solid Lu(diglyme)(hfac)3, molecular crystal, space group Pna21, 4 formula units per primitive cell, hypothetical packing copied from the Tb analogue by rev-vdW-DF2 (remark: this method missed its lab check on differences between like compounds; this functional's sublimation energies depend on the pseudopotentials) => sublimation energy at 0 K without ZPE 143.9 kJ/mol, sublimation enthalpy at 298 K from the static energy with a −2RT correction 139.0 kJ/mol, energy required to separate the crystal into isolated molecules frozen at their crystal geometry 154.7 kJ/mol, conformational energy change from the in-crystal to the relaxed gas-phase geometry -10.8 kJ/mol
solid C7H20BNOSi (SMILES [BH3-][N+]1([Si](C)(C)C)CCOCC1), crystalline molecular solid, P21/c symmetry, primitive-cell Z = 4 by PBE0-D4//rev-vdW-DF2 (remark: the same calculation in rev-vdW-DF2 missed its lab check on differences between like compounds) => sublimation energy at 0 K without ZPE 94.4 kJ/mol, ΔH<sub>sub</sub>(298 K) 89.1 kJ/mol, D4 London dispersion contribution to the sublimation energy (no vibrations) 77.7 kJ/mol
solid In(C9H15O2)3 (C9H15O2 has SMILES CCCCC(C(C)=O)=C(C)[O-]), P-1 molecular solid, 2 f.u. in each primitive cell, hypothetical packing borrowed from the analogous cobalt compound by rev-vdW-DF2 (remark: this method missed its lab check on differences between like compounds; this functional's sublimation energies depend on the pseudopotentials) => sublimation energy at 0 K without ZPE 195.4 kJ/mol, sublimation enthalpy at 298 K from the static energy with a −2RT correction 190.4 kJ/mol, energy required to separate the crystal into isolated molecules frozen at their crystal geometry 219.1 kJ/mol, conformational energy change from the in-crystal to the relaxed gas-phase geometry -23.8 kJ/mol
solid Zn(C12H28NP2Te2)2 (C12H28NP2Te2 has SMILES CC(C)P(=[Te])(N=P([Te-])(C(C)C)C(C)C)C(C)C), molecular crystal, space group P21/c, 4 formula units per primitive cell by rev-vdW-DF2 (remark: this method missed its lab check on differences between like compounds; this functional's sublimation energies depend on the pseudopotentials) => sublimation energy at 0 K without ZPE 227.2 kJ/mol, sublimation enthalpy at 298 K from the static energy with a −2RT correction 222.2 kJ/mol, energy required to separate the crystal into isolated molecules frozen at their crystal geometry 234.5 kJ/mol, conformational energy change from the in-crystal to the relaxed gas-phase geometry -7.3 kJ/mol
solid CuGa2(C5H10O2)2(tBu)4 (C5H10O2 has SMILES CC(C)(C[O-])C[O-]), molecular crystal, sp. gr. P-1, Z<sub>prim</sub> = 3, one ordered configuration of the disordered crystal by r2SCAN+rVV10//rev-vdW-DF2 (remark: the same calculation in rev-vdW-DF2 missed its lab check on differences between like compounds) => sublimation energy at 0 K without ZPE 150.8 kJ/mol, sublimation enthalpy at 298 K from the static energy with a −2RT correction 145.8 kJ/mol
solid Fe2(C2H4OSe2)(CO)6 (C2H4OSe2 has SMILES [Se-]COC[Se-]), molecular crystal, space group P21, 2 formula units per primitive cell, an ordered model of a disordered crystal by rev-vdW-DF2 (remark: this method missed its lab check on differences between like compounds; this functional's sublimation energies depend on the pseudopotentials) => sublimation energy at 0 K without ZPE 107.1 kJ/mol, ΔH<sub>sub</sub>(298 K) 102.2 kJ/mol, energy required to separate the crystal into isolated molecules frozen at their crystal geometry 108.3 kJ/mol, conformational energy change from the in-crystal to the relaxed gas-phase geometry -1.2 kJ/mol
solid-phase Fe<sub>3</sub>(CO)<sub>9</sub>Te<sub>2</sub>, crystalline molecular solid, P-1 symmetry, primitive-cell Z = 2 by r2SCAN+rVV10//rev-vdW-DF2 (remark: the same calculation in rev-vdW-DF2 missed its lab check on differences between like compounds) => sublimation energy at 0 K without ZPE 127.6 kJ/mol, ΔH<sub>sub</sub>(298 K) 123.3 kJ/mol
solid C24H43O5Sb (SMILES CC[O][Sb]12([O]C(C(C)(C)C)=CC(C(C)(C)C)=[O+]1)[O]C(C(C)(C)C)=C[C-](C(C)(C)C)[O]2), molecular crystal, space group C2/c, 4 formula units per primitive cell, an ordered model of a disordered crystal by rev-vdW-DF2 (remark: this method missed its lab check on differences between like compounds; this functional's sublimation energies depend on the pseudopotentials) => sublimation energy at 0 K without ZPE 147.2 kJ/mol, sublimation enthalpy at 298 K from the static energy with a −2RT correction 142.2 kJ/mol, energy required to separate the crystal into isolated molecules frozen at their crystal geometry 153.4 kJ/mol, conformational energy change from the in-crystal to the relaxed gas-phase geometry -6.2 kJ/mol
solid Bi2(Et)4Te, crystallizing as discrete molecules in P43212, with Z = 4 for the primitive cell by PBE0-D4//rev-vdW-DF2 (remark: the same calculation in rev-vdW-DF2 missed its lab check on differences between like compounds) => sublimation energy at 0 K without ZPE 136.8 kJ/mol, ΔH<sub>sub</sub>(298 K) 133.3 kJ/mol, D4 London dispersion contribution to the sublimation energy (no vibrations) 124.9 kJ/mol
solid Fe(C5F5)(C5H5) (C5F5 has SMILES Fc1c(F)c(F)[c-](F)c1F), crystalline molecular solid, P21/m symmetry, primitive-cell Z = 2 by rev-vdW-DF2 (remark: this method missed its lab check on differences between like compounds; this functional's sublimation energies depend on the pseudopotentials) => sublimation energy at 0 K without ZPE 80.2 kJ/mol, ΔH<sub>sub</sub>(298 K) 75.0 kJ/mol, energy required to separate the crystal into isolated molecules frozen at their crystal geometry 80.6 kJ/mol, conformational energy change from the in-crystal to the relaxed gas-phase geometry -0.4 kJ/mol
solid Tb(C5Me5)2(allyl), molecular crystal, space group I-4, 4 formula units per primitive cell by rev-vdW-DF2 (remark: this method missed its lab check on differences between like compounds; this functional's sublimation energies depend on the pseudopotentials) => sublimation energy at 0 K without ZPE 129.2 kJ/mol, sublimation enthalpy at 298 K from the static energy with a −2RT correction 124.2 kJ/mol, energy required to separate the crystal into isolated molecules frozen at their crystal geometry 133.1 kJ/mol, conformational energy change from the in-crystal to the relaxed gas-phase geometry -3.9 kJ/mol
solid Yb(hmds)2(tmeda), molecular crystal, space group C2/c, 2 formula units per primitive cell by r2SCAN+rVV10//rev-vdW-DF2 (remark: the same calculation in rev-vdW-DF2 missed its lab check on differences between like compounds) => sublimation energy at 0 K without ZPE 161.2 kJ/mol, sublimation enthalpy at 298 K from the static energy with a −2RT correction 156.2 kJ/mol